Computed values

rhombohedral CrVO₃ (space group R3c), [11̄00], [112̄0] shear strain component = +4.5% by LDA -> DOS within ~0.2 eV of E_F 0.506 states/eV per atom, spin polarisation in the vicinity of the Fermi level -99.99 %, maximum site-projected spin moment 2.246 μ_B
monoclinic ScCu₃Al₂O₆ (space group C2/m) by GGA-PBEsol -> isotropic shear modulus μ (Hill approximation) 67.94 GPa, Young's modulus (Voigt–Reuss–Hill average) 179.6 GPa
Li2FeSe3 (space group Cm) by GGA-PBEsol -> computed band gap E_g 0.0 eV
wurtzite BeTe, uniaxial strain ∥ [112̄0]: +1.5% by HSE06@PBE -> computed minimum direct energy gap 3.405 eV; vs experiment: unstrained BeTe (F-43m): smallest direct gap 4.2 eV
trigonal Ta₃Mo₂CrN₆ (space group P3m1) by PET-OMat-S (machine-learned potential) -> volume 10 Å^3/atom
orthorhombic NaLi₂F₃ (space group Immm), pressurized to 6 GPa by GGA-PBEsol -> lowest zone-center optical phonon frequency (negative if imaginary) 87.20 cm^-1, one-third of the trace of the high-frequency dielectric tensor 2.031
rutile HfO₂ by MS2 (remark: doubtful: it includes the strain energy of another functional's geometry) -> relative total energy (P21/c phase taken as zero) 52.05 meV atom⁻¹
trigonal ScVBr₆ (space group P3̄1m) by rVV10 -> DOS within ~0.2 eV of E_F 0.732 states/eV per atom, spin polarisation in the vicinity of the Fermi level 100 %, maximum site-projected spin moment 1.823 μ_B